When aqueous [MnO3(OH)] (tetrahedral, singlet) is calculated with B3LYP-D4/C-PCM with no outer waters, the bond distance between manganese and the oxo oxygen is 1.563 Å and the Mn–OH bond length is 1.738 Å.